hydroxylated α-cristobalite SiO2(101) (single silanols, 4.9 OH/nm²), band of the O-H stretch of weakly hydrogen-bonded OH bonded to Hf and Si (one mode per cell) at the reacting site after the step O-HfI3* + NH3 → O-HfI2(NH2)* + HI (earlier: HfI4 binds at O-H and loses I as HI), lateral cell size 1.6 nm² by PBEsol (remark: not checked against measurements; another conformer than in r2SCAN+rVV10; the product may have lower forms; rough, from few k-points) -> infrared intensity (per cell, summed over both in-plane directions) 150 km/mol